Calculated properties

Crystal	Symmetry	System	Theory	Remark	Formation energy [eV per atom]	observed
HfWNbC3	P3m1	-	MACE-MPA-0 (machine-learned potential)	-	-0.51	-
orthorhombic aluminium arsenate	Cmcm	-	RPA@r2SCAN	-	-2.26	AlAsO4 (P3121): formation enthalpy = -2.4721 eV/atom (298.15 K)
trigonal ordered Ga<sub>0.5</sub>Al<sub>1.5</sub>BN<sub>3</sub>	P3m1	-	PET-OMat-S (machine-learned potential)	-	-0.93	-
tetragonal PtCoO<sub>4</sub>	I4<sub>1</sub>md	in the ferromagnetic phase	DFT-r2SCAN	-	-0.86	-
MgZn2SeTe2	Immm	-	WC	doubtful: it includes the strain energy of another functional's geometry	-0.45	-
Ta6WSi	Pm-3	-	r2SCAN+rVV10	-	-0.16	-
monoclinic TiCaF<sub>5</sub>	C2/c	-	r2SCAN+D3(BJ)	-	-3.91	-
Ca2AlBiO6	Fm-3m	-	DFT-PBEsol	-	-2.26	-
tetragonal W<sub>2</sub>PbSrS<sub>8</sub>	I-4	-	DFT-PBEsol	-	-0.66	-
NbV2Ge6	C222	-	PET-OMat-S (machine-learned potential)	-	-0.21	-
rhombohedral Mn<sub>2</sub>Cu<sub>2</sub>NiO<sub>6</sub>	R3	-	DFT-PBEsol	-	-1.12	-
monoclinic ordered Sn<sub>0.125</sub>Ge<sub>0.875</sub>Se<sub>0.5</sub>Te<sub>0.5</sub>	Pm	-	N12	doubtful: it includes the strain energy of another functional's geometry	-0.14	-
C5RuSe5	C2/c	-	rVV10	-	0.99	-
tetragonal Ga<sub>3</sub>B<sub>2</sub>P<sub>2</sub>Sb<sub>3</sub>	I-4m2	-	DFT-HSE06	doubtful: it includes the strain energy of another functional's geometry	0.09	-
MnFe2Pt2Pd5	P4mm	-	PET-OMat-S (machine-learned potential)	-	-0.11	-
cubic ordered FeMn<sub>2</sub>In<sub>0.75</sub>Ga<sub>0.25</sub>	Pm-3m	-	DFT-PBEsol	-	0.20	-